DFT results

* Ag₂GaAlO₄ in C2/m, P = 20 GPa: PBEsol (remark: doubtful) orientationally averaged effective hole mass (harmonic average) 1.129 m_e
* BaCaTi₂O₆ in Pm: RPBE orientationally averaged effective hole mass (harmonic average) 1.213 m_e
* NaLiS₂ in P6₃/mmc: optB86b-vdW orientationally averaged effective hole mass (harmonic average) 0.954 m_e
* Zn₂SSe in R3m: PBE orientationally averaged effective hole mass (harmonic average) 0.302 m_e
* defect chalcopyrite cadmium thioaluminate in I4̄, biaxially strained by -1.2% in the (110) plane: PBEsol (remark: doubtful) orientationally averaged effective hole mass (harmonic average) 0.634 m_e
* InAl₂GaP₃Sb in P1, fixed InAl₂GaAs₃Sb cell: PBEsol orientationally averaged effective hole mass (harmonic average) 0.155 m_e
* WMoO6 in P21: PBEsol (remark: doubtful) orientationally averaged effective hole mass (harmonic average) 1.718 m_e
* thallium manganese fluoride in Pm3̄m, uniaxial strain ε = +2.25% along [001]: PBE orientationally averaged effective hole mass (harmonic average) 3.191 m_e, largest on-site spin moment 4.410 Bohr magnetons, E(ε) − E(0) 1.417 meV/atom, σ (uniaxial, tension positive) 1.409 GPa; vs expt.: unstrained TlMnF3 (cubic perovskite, Pm-3m): ordered moment = 4.9 μB (for Mn, 4.2 K, neutron diffraction)
* Y₂TaNbO₈ in C2: PBE orientationally averaged effective hole mass (harmonic average) 1.825 m_e
* Ge₅SiN₈ in F4̄3m: PBEsol orientationally averaged effective hole mass (harmonic average) 0.697 m_e
* Mg3GaAlO6 in R3m, +1% uniaxial strain along [0001]: r2SCAN+rVV10 (remark: doubtful) orientationally averaged effective hole mass (harmonic average) 2.902 m_e
* C-type lutetium pyrosilicate, fixed In₂Si₂O₇ cell: PBE (remark: doubtful) orientationally averaged effective hole mass (harmonic average) 3.008 m_e